## antiparallel bilayer of H-WTe2 on HfS2 in AbC BaB stacking, stacking listed bottom to top, anions in uppercase, layers strained to a common in-plane lattice constant
LDA results
remark: not checked against measurements; rough, as the gap is nearly or fully closed
energy relative to AbC AcA stacking: 46.32 meV per unit cell
interlayer distance between facing atomic planes: 3.216 Å
out-of-plane potential difference (top minus bottom, in vacuum): 412.5 mV
interlayer shear mode (SM) frequency for rigid layers: 8.0 cm-1
wavenumber of the rigid-layer breathing mode: 26.7 cm-1